r²SCAN predicts that VRuRhGa (P4mm) has a Ru NQCC (absolute value) of 18.9 MHz, a highest-frequency Ru NQR line of 5.66 MHz, an electric field gradient Vzz at Rh of -1.26 ×10²¹ V/m², an asymmetry parameter η of the Rh EFG tensor of 0.00, an electric field gradient Vzz at Ga of -2.86 ×10²¹ V/m² and an asymmetry parameter η of the Ga EFG tensor of 0.00.

r²SCAN predicts that Er2Ni3Si5 (Ibam) has a plasma frequency ωp of 3.34 eV, a Fermi-surface rms average of vF of 5.14 ×10⁵ m/s, a ρλ of 24.3 ×10⁻¹⁶ Ω m², a smallest principal plasma frequency of 2.68 eV, a largest principal plasma frequency of 3.71 eV and an electrical resistivity times electron mean free path (ρ·λ) for transport along the best axis of 19.8 ×10⁻¹⁶ Ω m².

r²SCAN gives zinc tetraphosphide (ZnP4) (P2_1/c) an electron effective mass m* along a direction tilted 19° from the reciprocal axis a* of 0.27 m0, an electron effective mass at 19° from the c axis of 0.61 m0 and an electron effective mass me* along the b direction of 0.65 m0.

r2SCAN+rVV10 gives NaInI2 (R3m) a hole effective mass in the ab plane of 2.0 m0 and a c-axis hole mass mh,c of 0.36 m0.

r2SCAN+rVV10 predicts that Nb3WTe6Se2 (Imm2) has a calculated band gap Eg of 0.0 eV.

r²SCAN gives Sc2Te (Immm) an elastic constant C44 of 8.4 GPa, an elastic constant C55 of 62.7 GPa and an elastic constant C66 of 31.4 GPa.

r2SCAN+rVV10 gives Na3NdAc2Se6 (C2/m) an electron band mass of 0.54 m0.

r2SCAN+rVV10 predicts that Ag2Sn3Te4 (C2/m) has an average Bader volume per Ag atom of 21.2 Å3, an average Bader volume per Sn atom of 26.1 Å3 and an average Bader volume per Te atom of 34.9 Å3.

r²SCAN gives YbSbO3 (R-3) a volume per atom of 15 Å^3/atom.

HSE gives Li2CaPaF8 (I-4) a calculated minimum vertical gap between the valence and conduction bands of 3.36 eV.

r2SCAN with spin–orbit coupling predicts that Ge3Ir2Te3 (R-3) has a magnitude of the valence-band spin splitting of 0.00 meV, a linear spin-splitting coefficient for holes of 0.00 eV Å, a conduction band spin-splitting energy of 0.00 meV and a spin-splitting parameter α of the conduction band of 0.00 eV Å.

r2SCAN+U predicts that LiVF3 (R3c) has a calculated minimum vertical gap between the valence and conduction bands of 2.69 eV.

r²SCAN gives Sc2NiAs2 (P6_3/mmc) an interband ε2 at 0.5 eV of 8.8, an interband ε2 at 0.75 eV of 27, an interband ε2 at 1 eV of 30, an interband ε2 at 1.25 eV of 20, an interband ε2 at 1.5 eV of 15 and an interband ε2 at 2 eV of 12.

r²SCAN gives Fe3GaB (C2/m) an elastic constant C11 of 295 GPa, an elastic constant C12 of 127 GPa, an elastic constant C13 of 104 GPa, an elastic constant C22 of 242 GPa, an elastic constant C23 of 102 GPa and an elastic constant C33 of 277 GPa.

r²SCAN gives the 155Gd Mössbauer parameters of Cs2GdYO4 (P-3m1) a Gd isomer shift relative to the SmPd3 source of 0.51 mm/s, a Mössbauer quadrupole coupling of gadolinium of 8.76 mm/s, an electric field gradient Vzz at Gd of 19.9 ×10²¹ V/m² and an asymmetry parameter η of the Gd EFG tensor of 0.00.

r2SCAN+rVV10 shifted to the HSE06 gap predicts that TlHgInCl2 (P2_1/m) has a RI at 589 nm (vibration direction 35° from a) of 2.81, a n (λ = 589 nm, E at 30° to c) of 3.21 and a nb(589 nm) of 3.23.